DFT results

When the band of the antisymmetric N-H stretch of hydrogen-bonded NH2 bonded to Si (one mode per cell) at the reacting site before the step N-MoF5* + NH3 → N-MoF4(NH2)* + HF (earlier: MoF6 binds at N-H and loses F as HF; one surface proton had also moved) on β-Si₃N₄(0001) (NH₂: 6.0 nm⁻², NH: 6.0 nm⁻²) (1.5 nm² supercell) is calculated with PBEsol (remark: not checked against measurements; rough, from few k-points), the infrared intensity (per cell, summed over both in-plane directions) is 73 km/mol.
We ran rev-vdW-DF2 on the band of the bend of OH bonded to two Hf (the higher in wavenumber of 2 such; one mode per cell) at the reacting site after the step Hf-O-H* + HfCl4 → Hf-O-HfCl3* + HCl (earlier: HfCl4 binds at O-H and loses Cl as HCl, then H2O replaces the grafted group's Cl with OH, releasing HCl (three times)) on hydroxylated (101) face of α-cristobalite SiO₂ with 4.9 OH nm⁻² present as single silanols (1.6 nm² supercell) (remark: not checked against measurements; the product may have lower forms) and found that its infrared intensity (per cell, field normal to the surface) is 47 km/mol.
When the band of the umbrella of CH3 bonded to O (3 modes per cell) at the reacting site after the step O-H* + Hf(OMe)4 → O-Hf(OMe)3* + MeOH on hydroxylated (1̄11) surface of monoclinic HfO₂ with 2.3 terminal OH/nm² and 2.3 bridging OH/nm² (1.3 nm² supercell) is calculated with r2SCAN+rVV10 (remark: not checked against measurements; the product may have lower forms), the infrared intensity (per cell, field normal to the surface) is 2.5 km/mol.
We ran PBEsol on the band of the bend of OH bonded to two Al (the 3rd highest in wavenumber of 3 such; one mode per cell) at the reacting site after the step O-H* + Hf(OMe)4 → O-Hf(OMe)3* + MeOH on hydroxylated α-Al₂O₃(0001) with a bridging OH density of 15.3 nm⁻² (1.4 nm² supercell) (remark: not checked against measurements; the product may have lower forms) and found that its infrared intensity (per cell, field normal to the surface) is 37 km/mol.
When the band of the rock of SiH2 bonded to Ge and Si (mixed with the rock of SiH3 bonded to Si; one mode per cell) at the reacting site after the step Si2H6(g) → Si2H5* + H* (at two bonded surface atoms (bare Ge and bare Ge)) on otherwise H-covered Si(110) (1.3 nm² cell) is calculated with PBEsol (remark: not checked against measurements; the product may have lower forms; less sure, as it couples to atoms that were held), the infrared intensity (per cell, field normal to the surface) is 0.4 km/mol.
We ran PBEsol on the band of the Si-H stretch of SiH3 bonded to Ge (one mode per cell) at the reacting site before the step SiH3* → SiH* + H2(g) (at two bonded surface atoms (Ge-SiH3 and Ge-H)) on otherwise H-covered Ge(110) (1.4 nm² cell) (remark: not checked against measurements) and found that its infrared intensity (per cell, field normal to the surface) is 0.5 km/mol.
We ran r2SCAN+rVV10 on the band of the bend of OH bonded to two In (one mode per cell) at the reacting site before the step O-H* + HfCl4 → O-HfCl3* + HCl on hydroxylated bixbyite In2O3(111), with 3.4 bridging OH per nm² (1.8 nm² cell) (remark: not checked against measurements) and found that its infrared intensity (per cell, field normal to the surface) is 0.2 km/mol.
When the band of the bend of NH bonded to three Al (the lower in wavenumber of 2 such; one mode per cell) at the reacting site before the step N-H* + MoO2Cl2 → N-MoO2Cl* + HCl on NH₂/H-terminated AlN(101̄0) (one NH₂ on each surface Al, one H on each surface N) (0.9 nm² supercell) is calculated with r2SCAN+rVV10 (remark: not checked against measurements), the infrared intensity (per cell, field normal to the surface) is 0.1 km/mol.